Simulation summary

1. Be2TeO (space group Cmmm): mBJ onset of strong absorption (10 per μm) 4.011 eV, reflectance at 589 nm 18.14 %, refractive index at 589 nm 2.472, extinction coefficient at 589 nm 0.155, refractive index at 193 nm 2.495, extinction coefficient at 193 nm 1.842
2. Bi2PbSrLi2 (space group P-3m1): TASK onset of strong absorption (10 per μm) 1.329 eV, reflectance at 589 nm 53.27 %, refractive index at 589 nm 5.205, extinction coefficient at 589 nm 2.459, refractive index at 193 nm 1.274, extinction coefficient at 193 nm 1.455
3. BiGaTe2 (space group R-3m): DFT-HSE06 onset of strong absorption (10 per μm) 0.794 eV, reflectance at 589 nm 66.97 %, refractive index at 589 nm 3.680, extinction coefficient at 589 nm 4.760, refractive index at 193 nm 1.400, extinction coefficient at 193 nm 1.357
4. HgSrF4 (space group P4/mmm), lattice parameters set to CaHgF4 values: HSE12s onset of strong absorption (10 per μm) 6.561 eV, reflectance at 589 nm 4.852 %, refractive index at 589 nm 1.565, extinction coefficient at 589 nm 0.000, refractive index at 193 nm 1.872, extinction coefficient at 193 nm 0.089
5. CsIO3 (space group Pmn21): GW (G0W0 from r2SCAN) onset of strong absorption (10 per μm) 4.974 eV, reflectance at 589 nm 10.45 %, refractive index at 589 nm 1.955, extinction coefficient at 589 nm 0.000, refractive index at 193 nm 2.144, extinction coefficient at 193 nm 0.822
6. RhAgSe2 (space group R-3m): MS0 onset of strong absorption (10 per μm) 0.893 eV, reflectance at 589 nm 50.73 %, refractive index at 589 nm 3.554, extinction coefficient at 589 nm 2.849, refractive index at 193 nm 1.627, extinction coefficient at 193 nm 1.655
7. GaNaO2 (space group R-3m): DFT-PBEsol onset of strong absorption (10 per μm) 2.518 eV, reflectance at 589 nm 15.24 %, refractive index at 589 nm 2.232, extinction coefficient at 589 nm 0.296, refractive index at 193 nm 1.911, extinction coefficient at 193 nm 0.515
8. Sr2AlNbO6 (space group Fm-3m): DD-RSH-CAM onset of strong absorption (10 per μm) 6.407 eV, reflectance at 589 nm 10.63 %, refractive index at 589 nm 1.968, extinction coefficient at 589 nm 0.000, refractive index at 193 nm 2.778, extinction coefficient at 193 nm 0.157